Calculated properties

1. bare silicon (001) wafer surface, 2×1 reconstructed, reaction SiHCl3(g) → SiCl3* + H* (dissociative adsorption; SiCl3 goes to the Ge atom and H to the Si atom) at the two atoms of one dimer (bare Si and bare Ge), lateral cell area of 2.36 nm²: RPBE//r2SCAN+rVV10 (remark: r2SCAN+rVV10 missed its lab check on barriers) activation energy with respect to the adsorbed reactant 0.49 eV, ΔETS with reactants at infinite separation as reference 0.70 eV, ΔE‡_rev 1.86 eV, overall activation energy, largest rise from any state to a later one 0.70 eV
2. amorphous SiO2 with 4.1 OH per nm², reaction O-H* + Al(iBu)3 → O-Al(iBu)2* + isobutane (Al(iBu)3 = triisobutylaluminium), 1.45 nm² cell: r2SCAN+rVV10 (remark: this method missed its lab check on barriers; one patch of a glass that a learned potential made; the adsorbed and transition states count from slightly different forms of the surface; the reference surface relaxed to a lower form; the slab has a lower form) energy barrier with respect to the adsorbed state 0.38 eV
3. α-Al2O3(0001) slab with a fluorinated surface holding 15.3 F per nm², ligand transfer F* + SiHCl(CH3)2 → Cl* + SiHF(CH3)2, which hands Cl to a top Al atom (originally bonded to 3 O and 3 F), A = 1.37 nm² per surface cell: rev-vdW-DF2//r2SCAN+rVV10 (remark: r2SCAN+rVV10 missed its lab check on barriers; a surface atom is also pulled from its site) reaction barrier with respect to the adsorbed reactant 2.73 eV, saddle-point energy relative to the separated reactants 2.49 eV, activation energy of the reverse reaction, measured from the adsorbed products 1.13 eV, overall barrier including desorption (largest rise from any state to a later one) 2.73 eV
4. Ge(100)-(2×1):H with one H per dimer atom, etch step (*Ge)2(*GeH)GeF + HCl(g) → (*Ge)2GeClF + *GeH2 (HCl breaking the Ge-Ge dimer bond), 1.28 nm² slab model: RPBE//r2SCAN+rVV10 (remark: r2SCAN+rVV10 missed its lab check on barriers) reaction barrier measured from the adsorbed initial state 1.39 eV, saddle-point energy relative to the separated-reactant asymptote 1.36 eV, backward activation energy Ea,b 1.54 eV
5. hydroxylated monoclinic HfO2(-111), with 2.3 terminal OH and 2.3 bridging OH per nm², reaction OH* + aniline → NHPh* + H2O, 1.31 nm² cell: rev-vdW-DF2//r2SCAN+rVV10 (remark: r2SCAN+rVV10 missed its lab check on barriers; a lower path may exist; an unconfirmed saddle) energy barrier with respect to the adsorbed state 1.12 eV, ΔE‡ relative to the separated reactants -0.35 eV
6. H-covered Si(001)-2×1 with rebonded SB steps, reaction SnH4(g) + H* → SnH3* + H2(g) (exchange with a surface group; the two bonds swap partners) at a surface Si atom that is rebonded to a step, 4.73 nm² cell: r2SCAN+rVV10 (remark: not checked against measurements; a lower path may exist) activation energy with respect to the adsorbed reactant 2.25 eV, ΔETS with reactants at infinite separation as reference 2.00 eV, reverse reaction barrier relative to the adsorbed product state 2.48 eV, overall energy barrier including desorption (largest rise from any state to a later one) 2.25 eV
7. otherwise clean Si(001)-(2×1) with one P substituent in the nearest equivalent top site unbonded to the site, reaction SiH3* → SiH2* + H* (decomposition of an adsorbed fragment; the group's H moves to a surface Si atom that is three or more bonds from its site, and its Si atom bonds to a surface Si atom that is two bonds from its site) at the two atoms of one dimer (Si-SiH3 and Si-H), lateral cell area of 2.36 nm²: RPBE//r2SCAN+rVV10 (remark: r2SCAN+rVV10 missed its lab check on barriers; a bare dimer is flat rather than buckled in some state) Ea 1.34 eV, ΔE‡_rev 1.59 eV
8. AlN(0001) with 75% of the surface Al atoms bearing NH2 and 25% bearing NH3, reaction N-H* + Ru(dmbd)(CO)3 → N-Ru(CO)3(dmbd·H)* (Ru(dmbd)(CO)3 = tricarbonyl(2,3-dimethylbutadiene)ruthenium), slab cell with a surface area of 1.00 nm²: HSE06-D3(BJ)//r2SCAN+rVV10 (remark: r2SCAN+rVV10 missed its lab check on barriers; the polar slab has an unscreened field) energy barrier with respect to the adsorbed state 2.74 eV, ΔE‡ relative to the separated reactants 2.06 eV
9. amorphous Ta2O5 surface with an OH density of 4.7 nm⁻², reaction C4H12NOSi* + H* → C4H13NOSi at a full inhibitor layer of bis(dimethylamino)dimethylsilane (bound by SiMe2(NMe2)2 + H* → SiC4H12N* + C2H7N; 3.1 per nm²), slab cell with a surface area of 1.27 nm²: r2SCAN+rVV10 (remark: this method missed its lab check on layers' densities and losses; one patch of a glass that a learned potential made; the slab has a lower form) Ea 0.53 eV, reaction energy to the adsorbed products 0.52 eV, ΔEr (gaseous product desorbed) 2.19 eV, ΔE_des (gaseous product) 1.67 eV
10. amorphous Si3N4, surface groups: 4.3 NH2/nm² + 4.3 NH/nm², reaction RuO4 → RuO4* (in which the surface's Si-N bond parts), slab cell with a surface area of 1.16 nm²: r2SCAN+rVV10 (remark: this method missed its lab check on barriers; an electron probably moves on adsorption; an unconfirmed saddle; its edge-sharing tetrahedra may be unusually reactive; its electronic state is in doubt; one patch of a glass that a learned potential made; the slab has a lower form) energy barrier with respect to the adsorbed state 1.43 eV
11. 4H-SiC(0001), with one OH on each top Si atom, reaction O-H* + RuO4 → O-RuO3(OH)*, 0.98 nm² cell: r2SCAN+rVV10 (remark: this method missed its lab check on barriers; a higher saddle may lie on the way; an electron probably moves on adsorption; on the hexagonally stacked one of this polytype's two terraces; the path was followed in a higher electronic state) energy barrier with respect to the adsorbed state 1.43 eV
12. W(110) + 3.5 O nm⁻² (terrace), etch step *WO2 + *O → WO3(g) (the W is an adatom, and takes O from the terrace), A = 1.13 nm² per surface cell: RPBE//r2SCAN+rVV10 (remark: not checked against measurements) Ea 0.75 eV, activation energy of the reverse reaction, measured from the adsorbed products 0.13 eV, overall barrier including desorption (largest rise from any state to a later one) 4.85 eV